DFT results

r²SCAN+rVV10 run on Pb₂ScSbO₆ (space group P4/mmm) finished: CBM effective mass = 0.30 mₑ